DFT results

| Crystal | Symmetry | Case | Method | Remark | Result |
|---|---|---|---|---|---|
| aqueous-phase reaction of In(OH)2(NHInF2(H2O))(H2O) with HF to give In(OH)2(NH2)(H2O) and InF3(H2O) | - | 1 molar in pure water, molecules treated as undissociated, explicit solvent omitted | ωB97M-V/C-PCM//B3LYP-D4 | checked against only a few measurements | Gibbs energy of reaction at 25 °C -13.7 kJ/mol |
| amorphous In-Ga-Zn oxide (In:Ga:Zn = 1:2:1) | - | Ga atom (bonded to 4 O at 1.81 to 1.88 Å) (the 3rd highest in coupling of 3 such), defect-free, quenched sample 6 | LAK on r²SCAN geometries | such values missed their lab check; a learned potential made the glass; the sign means little, as η is near 1 | quadrupole coupling C_Q of ⁷¹Ga -16.9 MHz |
| uncovered (110) face of tungsten | - | C atom (bonded to H and 2 C, and to 2 W of the surface; C-C 1.44 to 1.46 Å, C-surface W 2.54 to 2.62 Å) of intact adsorbed benzotriazole, areal coverage of 0.88 per square nanometer | RPBE ΔSCF on r²SCAN+rVV10 geometries | not checked against measurements | core-level C 1s binding-energy shift (relative to C bonded to H and 2 C in gaseous benzotriazole, 1.38 and 1.41 Å from its heavy neighbours, after adding the adsorbate-free surface's work function) -1.23 eV |
| rearranged form of amorphous InGaZnO4 with OH | - | recoil ejection of Ga from the surface, kick along the outward normal to the Ga atom, which has 4 Ga-O bonds to the surface and lies 1.74 Å below the highest atom, 1.16 nm² cell at 0 K, one trajectory after a recoil of 16.41 eV | r²SCAN molecular dynamics | a learned potential made the glass | rise of the Ga (at 70.52 fs) 3.51 Å; rise of the Ga (at 87.02 fs) 4.04 Å; rise of the Ga (at 105.02 fs) 4.54 Å; rise of the Ga (at 124.52 fs) 5.00 Å; rise of the Ga (at 148.52 fs) 5.51 Å |
| aqueous-phase [Bi(C6H4O7)(H2O)3]− | - | pentagonal pyramidal, singlet, ligand bound by 1 alcohol O and 2 carboxyl O; ligand, in any protonation state: citrate | ωB97M-V/SMD//B3LYP-D4 with 12 explicit outer waters | - | total intrinsic atomic orbital charge on the outer waters -0.32 e |
| bare NiSi(010), in the setting Pnma, whose b is the shortest axis | - | I atom (bonded to Ti, and to Si of the surface) of intact adsorbed TiI4, coverage 0.89 per nm² | r²SCAN+rVV10 | the thin slab distorts; the surface is metastable, as it has a lower form; partly dissociated, with a bond stretched by over 18%; at best metastable, as a reacted form is lower | bond length I-Ti 2.94 Å; bond length I-Si (to the surface) 2.75 Å; height above the adsorbate-free surface's top heavy atom 2.3 Å |
| amorphous In-Ga-O with In:Ga = 1:2 | - | O atom (neighbours Ga at 1.88 Å (which has 4 O), Ga at 1.88 Å (5 O), In at 2.20 Å (5 O); 2.26 Å from the defect) at an O vacancy (charge +2; the missing O was bonded to 2 In and 2 Ga; nearest metals In at 2.0 Å, Ga at 2.3 Å, Ga at 2.4 Å, In at 2.5 Å and In at 3.5 Å) | LAK ΔSCF on r²SCAN geometries | not checked against measurements; a learned potential made the glass; without the cell's charged background, about 0.2 eV higher per unit of positive charge | core-level O 1s binding-energy shift (relative to its element's mean in the defect-free film) 0.21 eV |
| wet-etch step in which aqueous HF2⁻ with NH4⁺ cleaves the Ge-Ge bond of Ge(GeH3)3-GeH3 (cluster model of Ge) | - | reactants plus 3 explicit H2O, preformed etchant complex conc. 1 M, direct non-adduct route | PBE0-D3(BJ)/SMD//B3LYP-D4 | this method missed its lab check; the change with temperature is unreliable; ωB97M-V's barriers for Ge and SiGe are far above those from measured etch rates | log10 of the Eyring rate per bond in s⁻¹ (80 °C, 1 mol/L of preassociated etchant) -14.3 |
| the reaction AlH3(N(CH3)3)* → AlH2(N(CH3)3)* + H* on Ir(111) precovered with 2.5 Me-amd per nm² | - | 1.61 nm² cell, Me-amd: N,N'-dimethylacetamidinate | rev-vdW-DF2 | this method missed its lab check on clean surfaces' barriers | energy of the transition state relative to the gas-phase reactant -3.12 eV |
| α-cristobalite SiO2(101) with 4.9 single silanols per nm² | - | etch step (*O)2(*S)SiF + HF(g) + NH3(g) → (*O)(*S)SiF2 + *OH + NH3(g) (HF breaking the Si-O back bond, with NH3 as the proton's relay; S in place of one of the site's O neighbours), 1.63 nm² cell | rev-vdW-DF2//r²SCAN+rVV10 | r2SCAN+rVV10 missed its lab check on barriers; a higher saddle may lie on the way; the saddle covers only a later part of the step | activation barrier (from the adsorbed state) 1.27 eV; transition-state energy (relative to the separated reactants) -0.38 eV |
| shorted metal-ferroelectric-metal structure of Pca2_1 HfO2(001) with Ti-terminated TiN(111) as top and bottom electrodes | - | 8 cation planes thick, rock-salt TiN strained to fit the film, abrupt single-domain model, polarization counted from cubic fluorite, with 1 O removed for each outermost cation at its top interface | r²SCAN+rVV10 | not checked against measurements; electrons in the film probably pin an interface's barrier; such voltages were far off in lab checks, mostly with the wrong sign | built-in voltage (top electron barrier minus bottom, at zero displacement field) -0.36 V |
| m-HfO2 | - | calcium–silicon complex (Ca_Hf–Si_Hf), charge -1, spin 1/2, about C1 symmetry, nucleus: Si with 5 O at 1.67 to 1.84 Å, part of the defect, 1.73 Å from the atom with the most spin | PBEsol on HSE06 geometries | this charge is never the stable one | net spin on the atom (in its Voronoi cell) -0.002 electrons |
| cubic BN | - | oxygen–vacancy complex (O_N–Va_B), charge -1, spin 1/2, about Cs symmetry, nucleus: B with 4 N at 1.51 to 1.59 Å, 1.51 Å from the atom with the most spin | HSE06 | - | quadrupole coupling eQVzz/h of ¹¹B 0.48 MHz; field-gradient asymmetry η 0.65; net spin on the atom (in its Voronoi cell) -0.008 electrons; net s spin on the atom (in its PAW sphere) -0.004 electrons; net p spin on the atom (in its PAW sphere) -0.013 electrons |
| uncovered (0001) face of cobalt | - | surface Co atom (bonded to 9 Co, and to O of the adsorbate; 0.1 Å above the adsorbate-free surface's top heavy atom; one of 3 alike) beside intact adsorbed CF3COOH, areal coverage of 1.19 per square nanometer | r²SCAN ΔSCF on r²SCAN+rVV10 geometries | its lab check passed, but had no case like this; about the mean of a spin-split line | core-level Co 2p3/2 binding-energy shift (relative to the substrate's own line) -0.15 eV; initial-state part of the Co 2p3/2 shift (relative to the substrate's own line) -0.15 eV; final-state (screening) part of the Co 2p3/2 shift (relative to the substrate's own line) 0.00 eV |
| α-AlF3(01-12) at its sixfold site | - | reaction Al(NH2)* + 2 F* → Al vacancy + AlF2(NH2)(g) at a top Al atom (originally bonded to 6 F), 1.92 nm² cell | HSE06-D3(BJ)//r²SCAN+rVV10 | not checked against measurements | desorption energy of the etch product 5.72 eV |
| chd adsorbed on Ru(0001) precovered with 1.9 (Cp) per nm² | - | 1.59 nm² cell, chd: 1,3-cyclohexadiene | optB88-vdW//rev-vdW-DF2 | the same calculation in rev-vdW-DF2 missed its lab check on clean surfaces | adsorption energy (negative if bound) -1.91 eV |
| the aqueous oxidation of the Ge-Ge bond of GeH2(GeH3)-GeH3 (a cluster model of germanium) by HO2⁻ | - | no further explicit waters, etchant at 1 mol/L, one-step oxidation | r²SCAN-D4/SMD//B3LYP-D4 | this method missed its lab check; with so few waters the barrier may be far off; ωB97M-V's barriers for Ge and SiGe are far above those from measured etch rates | Gibbs energy barrier at 25 °C (largest rise from the reactants or any minimum reached first) 44.7 kJ/mol; log10 of the Eyring rate per bond in s⁻¹ (25 °C, 1 mol/L of etchant) 5.0 |
| a bilayer of GaSe-type Ga2SSe (S-Ga-Ga-Se from the bottom) on GaS in AbbA CaaC stacking | - | sites lettered from the bottom, anions in capitals, strained to a common lattice | rev-vdW-DF2 with spin-orbit coupling | not checked against measurements | valence band maximum relative to the vacuum above (at 0.14 of the way from Γ to K) -5.809 eV; share of the valence band maximum on layer 1 from the bottom 50 %; share of the valence band maximum on layer 2 from the bottom 50 %; conduction band minimum relative to the vacuum above (at Γ) -3.988 eV; share of the conduction band minimum on layer 1 from the bottom 70 %; share of the conduction band minimum on layer 2 from the bottom 30 % |
| gaseous Sc(NH2)(OEt)2 | - | name: amidodiethoxoscandium | ωB97X-D3(BJ) | - | zero-point energy 4.495 eV |
| NH2/H-terminated AlN(10-10) (one NH2 on each surface Al, one H on each surface N) | - | band of the symmetric N-H stretch of weakly hydrogen-bonded NH2 bonded to Al (4 modes per cell) at the reacting site after the step N-H* + MoO2Cl2 → N-MoO2Cl* + HCl, in-plane cell area of 0.9 nm² | r²SCAN+rVV10 | the product may have lower forms | hydrogen-bond length from H to Cl or N or O 2.360 Å |
| individual Bi atom on the (100) surface of Mo | - | - | RPBE | the same calculation in r2SCAN+rVV10 missed its lab check on metal adatoms | adsorption energy from the free atom (negative if bound) -4.088 eV |
| bare Ag(111) | - | ordered monolayer of the phosphonic acid C6H7O3P (R-PO(OH)2 → RPO3* + H2, R = phenyl), 3.97 molecules per nm², 2 per cell | rev-vdW-DF2 | - | mean number of bonds to the surface 5.5 per molecule; mean bond length from the molecule's O to the surface's Ag 2.35 Å |
| Zn3MgSe4 | P-43m, No. 215 | silicon at an interstitial site (Si_i), ordered alloy | DD-RSH-CAM | a lower state may be missing; a charge may not be stable; this method missed its lab check on levels | zero phonon line (hole capture at charge +1) 2.01 eV; relaxation energy (hole capture at charge +1) 1.30 eV; mean phonon energy (hole capture at charge +1) 17 meV; lower bound on the Huang Rhys factor (hole capture at charge +1) 76.3; classical barrier to nonradiative capture (hole capture at charge +1) 0.10 eV; emission peak if radiative (hole capture at charge +1) 0.71 eV |
| Pd2Si | P-62m, No. 189 | Au solute, chemical-potential range limited by precipitation of the pure elements or by vacancies forming spontaneously, without other compounds as competing phases | r2SCAN | this method missed its lab check | equilibrium activation energy of diffusion by Pd vacancies, from its most stable site (Pd-rich) 3.80 eV; equilibrium activation energy of diffusion by Pd vacancies, from its most stable site (Si-rich) 1.53 eV |
| interstitial oxygen near the interface of SiO2 with Si0.5Ge0.5(001) pseudomorphically strained to Si | - | 1.0 Å into the Si0.5Ge0.5 from interface 2, bonded to 2 Si at charge 0 | HSE06 | one site in one model | net spin moment (charge state 0) 0.00 μB; length of the O atom's shortest bond, to Si (charge state 0) 1.599 Å; intrinsic atomic orbital (IAO) charge of the O atom (charge state 0) -0.92 e |
| amorphous In-Zn-O with In:Zn = 2:1 | - | O atom (bonded to 4 In; 3.58 Å from the defect) at an O vacancy with one H 2.5 Å away (charge -1; as H on metal; the missing O was bonded to 4 In; the metals nearest to the vacant site are In at 1.6 Å, In at 1.9 Å, In at 2.4 Å, In at 2.6 Å and Zn at 3.6 Å) | LAK on r²SCAN geometries | such values missed their lab check; a learned potential made the glass; it may ionize in a larger cell; metals trap two of the electrons, and in HSE06 such forms are almost never as stable as charge +1 | quadrupole coupling C_Q of ¹⁷O -2.59 MHz |
| interstitial Na near the interface of amorphous Al2O3 on amorphous InGaZnO4 | - | 1.6 Å into the amorphous InGaZnO4 from interface 1, bonded to 4 O at charge +1 | HISS | one site in one model; shallow levels aren't counted | stable charge across the gap of amorphous InGaZnO4 1 e |
| planar-constrained hexagonal h-ZnO doped with La on 4.17% of cation sites and charge-balanced by 2.08% cation vacancies | - | zero stress, one Zn45La2O48 special quasirandom structure (SQS) | LDA | not checked against measurements | energy relative to the wurtzite phase 129.2 meV per formula unit |
| TaP | I41md, No. 109 | free-standing [100] nanowire (d = 1.7 nm), 48 atoms per unit cell, composition Ta24P24, T = 300 K, transport along the wire axis | r2SCAN | not checked against measurements; magnetic here, unlike the bulk, perhaps spuriously | ballistic conductance (Fermi level shifted by -0.2 eV) 5.65 G₀; ballistic conductance (Fermi level shifted by -0.1 eV) 5.28 G₀; ballistic conductance (Fermi level shifted by +0.1 eV) 6.92 G₀; ballistic conductance (Fermi level shifted by +0.2 eV) 7.11 G₀ |
| addition channel of the gas-phase RuOF4 + N2H4 reaction leading to Ru(NH2NH)(OH)F4 | - | - | transition-state theory with Eckart tunneling on ωB97M-V//ωB97X-D3(BJ) | not checked against measurements; needs a change of spin, so may be far slower; another path, which needs no crossing of spins, may set the rate; overstated, as the saddle lies below the reactants; may be far slower at low pressure | log10 of the reaction probability per collision (100 °C, triplet path, high-pressure limit) -2.8; log10 of the reaction probability per collision (200 °C, triplet path, high-pressure limit) -2.9; log10 of the reaction probability per collision (300 °C, triplet path, high-pressure limit) -2.9; log10 of the reaction probability per collision (400 °C, triplet path, high-pressure limit) -2.9 |
| Si | - | zinc–chromium complex (Zn_Si–Cr_i), charge -1, spin 5/2, about C3v symmetry, nucleus: Si with 3 Si at 2.34 to 2.38 Å, 1 Zn at 2.45 Å and 1 Cr at 2.68 Å, 2.68 Å from the atom with the most spin, mean of 3 alike | PBEsol on HSE06 geometries | rough, as it's sensitive to the k-mesh; the isotropic part lacks core polarization | isotropic ²⁹Si hyperfine coupling a 5.33 MHz; axial ²⁹Si hyperfine coupling b (A∥ = a + 2b) -1.94 MHz |
| ZnF2(101) | - | reaction Zn(acac)2* → Zn vacancy + Zn(acac)2(g) at a top Zn atom (originally bonded to 5 F), surface area of 1.32 nm² per cell | RPBE//r²SCAN+rVV10 | not checked against measurements; a state may be metastable | desorption energy of the etch product 0.18 eV |